interstitial O at the Σ27 35.4° asymmetric GB (1 4̄ 1)/(1̄1 4̄ 5) in fcc Rh, 146 sites prescreened with a machine-learned potential, this one at rank 18 from the most stable, 1.09 solute atoms per square nanometre by LAK + Landauer transport (remark: the same calculation in r2SCAN missed its lab check on pure metals' clean boundaries) => additional specific resistance due to the solute 0.019 fΩ m², resistance–area product (RA) 0.452 fΩ m², mean electron reflection probability for incidence from the (1 4̄ 1) grain 52.0 %, mean electron reflection probability for incidence from the (1̄1 4̄ 5) grain 51.6 %, G/A (Landauer) 1.146 ×10¹⁵ S/m²
Ti at the Σ3 (112)[1-10] symmetric tilt grain boundary in fcc Cu, substituting for Cu, 1.6 solute atoms per nm² by LAK + Landauer transport (remark: the same calculation in r2SCAN missed its lab check on pure metals' clean boundaries; may not be converged) => additional specific resistance due to the solute 0.285 fΩ m², resistance–area product (RA) 0.394 fΩ m², average probability of electron reflection 30.7 %, G/A (Landauer) 0.7790 ×10¹⁵ S/m²
Σ3 (112)[11̄0] symmetric tilt grain boundary of CsCl-structured NiAl with substitutional S on Ni sites, 2.49 at/nm² of solute by r2SCAN + Landauer transport (remark: this method missed its lab check on pure metals' clean boundaries; may not be converged) => additional specific resistance due to the solute 0.517 fΩ m², resistance–area product (RA) 0.808 fΩ m², average probability of electron reflection 45.8 %, G/A (Landauer) 0.5671 ×10¹⁵ S/m²
B at the coherent twin boundary of a Σ3 (111)[11̄0] symmetric tilt bicrystal of fcc Ir, interstitial, 1.3 solute atoms/nm² by PBEsol + Landauer transport (remark: the same calculation in r2SCAN missed its lab check on pure metals' clean boundaries; the solute hardly binds there; the solute's site lies off the boundary plane; may not be converged) => additional specific resistance due to the solute 0.0296 fΩ m², resistance–area product (RA) 0.126 fΩ m², average probability of electron reflection 19.4 %, G/A (Landauer) 1.542 ×10¹⁵ S/m²
F solute at the bcc Mo Σ13 (510)[001] STGB, interstitial, 1.32 solute atoms/nm² by LAK + Landauer transport (remark: the same calculation in r2SCAN missed its lab check on pure metals' clean boundaries; may not be converged) => additional specific resistance due to the solute 0.259 fΩ m², resistance–area product (RA) 0.884 fΩ m², average probability of electron reflection 51.3 %, G/A (Landauer) 0.5802 ×10¹⁵ S/m²
MnP-type NiSi (110) twin boundary with S in place of Ni, 2.94 at/nm² of solute by LAK + Landauer transport (remark: the same calculation in r2SCAN missed its lab check on pure metals' clean boundaries; may not be converged) => additional specific resistance due to the solute 0.77 fΩ m², resistance–area product (RA) 1.95 fΩ m², average probability of electron reflection 54.0 %, G/A (Landauer) 0.2762 ×10¹⁵ S/m²
interstitial H solute at the symmetric Σ5 (310) grain boundary with tilt axis [001] in CsCl-structure RuAl, 3.55 at/nm² of solute by LAK + Landauer transport (remark: the same calculation in r2SCAN missed its lab check on pure metals' clean boundaries) => additional specific resistance due to the solute -0.23 fΩ m², resistance–area product (RA) 2.33 fΩ m², average probability of electron reflection 75.2 %, G/A (Landauer) 0.3228 ×10¹⁵ S/m²
L12 Al₃Sc Σ5 (310)[001] symmetric tilt boundary with Ti replacing Sc, 1.89 at/nm² of solute by LAK + Landauer transport (remark: the same calculation in r2SCAN missed its lab check on pure metals' clean boundaries; may not be converged) => additional specific resistance due to the solute -0.050 fΩ m², resistance–area product (RA) 1.76 fΩ m², average probability of electron reflection 50.3 %, G/A (Landauer) 0.2866 ×10¹⁵ S/m²
interstitial C at the asymmetric 53-degree grain boundary (12 -10 -2 3)/(-4 -6 10 13) in hcp Ru, 123 sites prescreened with a machine-learned potential, this one at rank 24 from the most stable, 0.77 solute atoms per square nanometre by LAK + Landauer transport (remark: the same calculation in r2SCAN missed its lab check on pure metals' clean boundaries) => additional specific resistance due to the solute 0.020 fΩ m², resistance–area product (RA) 0.815 fΩ m², R̄ (incident from the (12 -10 -2 3) grain) 52.9 %, R̄ (incident from the (-4 -6 10 13) grain) 60.0 %, G/A (Landauer) 0.6922 ×10¹⁵ S/m²